Computed values

Within PBE, tetragonal GePSbZn2 (No. 99) (under 6 GPa pressure) is found to have an average DOS within approximately ±0.2 eV of the Fermi level of 0.349 states/eV per atom.
orthorhombic NiGe (Pnma) was studied in LDA, where its average DOS within approximately ±0.2 eV of the Fermi level equals 0.273 states/eV per atom.
Within r²SCAN+rVV10, Ga3AlN2P2 (Cm) (-2.4% uniaxial strain along [010]) is found to have an average DOS within approximately ±0.2 eV of the Fermi level of 0.035 states/eV per atom.
trigonal AsGa3NP (No. 156) was studied in PBE, where its average DOS within approximately ±0.2 eV of the Fermi level equals 0.081 states/eV per atom.
Within LDA, SiGe (P63/mmc) is found to have an average DOS within approximately ±0.2 eV of the Fermi level of 0.368 states/eV per atom.
Within r²SCAN+D3(BJ), Tl2SbBi (P4/mmm) is found to have an average DOS within approximately ±0.2 eV of the Fermi level of 0.410 states/eV per atom.
Within PBE, cubic LaIr2 intermetallic (No. 227) (remark: doubtful) is found to have an average DOS within approximately ±0.2 eV of the Fermi level of 0.552 states/eV per atom.
hexagonal Br2MoN2Nb (No. 187) was studied in r2SCAN, where its average DOS within approximately ±0.2 eV of the Fermi level equals 0.777 states/eV per atom.
Within LAK, siderite (FeCO3) (R-3c) (+0.8% biaxial strain in the (0001) plane) is found to have an average DOS within approximately ±0.2 eV of the Fermi level of 0.798 states/eV per atom, a spin polarization P close to the Fermi level of -100 % and a maximum site-projected spin moment of 3.691 μB. As measured, unstrained FeCO3 (calcite type, R-3c) has an ordered moment of 5 μB (for Fe, neutron diffraction).
TaAg2 (I4/mmm) (at 9 GPa) was studied in optB88-vdW, where its average DOS within approximately ±0.2 eV of the Fermi level equals 0.677 states/eV per atom and its mean Fermi speed equals 5.825 10⁵ m/s.
cubic elemental iron (No. 229) (initial structure: BCC) was studied in PBEsol, where its average DOS within approximately ±0.2 eV of the Fermi level equals 0.906 states/eV per atom, its mean Fermi speed equals 4.188 10⁵ m/s, its spin polarization P close to the Fermi level equals 47.51 %, its G_Hill equals 100.3 GPa, its Hill-averaged Young's modulus equals 262.4 GPa and its elastic stiffness coefficient c11 equals 324.3 GPa. As measured, Fe (Im-3m) has a shear modulus of 82 GPa (α, 293 K), a Young's modulus of 210 GPa (99% Fe) and a C11 of 226 GPa (α, 298 K).
monoclinic WMo5 intermetallic (No. 12) was studied in LAK, where its average DOS within approximately ±0.2 eV of the Fermi level equals 0.492 states/eV per atom.
Within LDA (VWN), cubic cobalt monoaluminide (No. 221) (fixed RuAl cell) is found to have an average DOS within approximately ±0.2 eV of the Fermi level of 0.594 states/eV per atom, a mean Fermi speed of 2.742 10⁵ m/s and a maximum site-projected spin moment of 0.000 μB.
tetragonal Ca2TiCrO6 (calcium titanium chromium oxide) (No. 123) was studied in PW91, where its average DOS within approximately ±0.2 eV of the Fermi level equals 0.313 states/eV per atom, its spin polarization P close to the Fermi level equals 95.48 % and its maximum site-projected spin moment equals 1.776 μB.
Within PBE, IrCo3 (P-6m2) (-2% biaxial strain in the (0001) plane) is found to have an average DOS within approximately ±0.2 eV of the Fermi level of 1.174 states/eV per atom, a mean Fermi speed of 2.764 10⁵ m/s, a spin polarization P close to the Fermi level of -4.86 % and a maximum site-projected spin moment of 1.709 μB.
cubic strontium cobaltate (biaxially strained by -3% in the (001) plane, cell otherwise fixed) was studied in PBEsol, where its average DOS within approximately ±0.2 eV of the Fermi level equals 0.630 states/eV per atom, its spin polarization P close to the Fermi level equals -75.83 %, its maximum site-projected spin moment equals 1.795 μB, its E_strained − E_unstrained equals 26.08 meV/atom and its ⟨σ_∥⟩ (tension positive) equals -13.83 GPa. In experiments on unstrained SrCoO3 (cubic perovskite, Pm-3m), the ordered moment is 2.1 μB (polycrystal, for Co, electrochemical synthesis).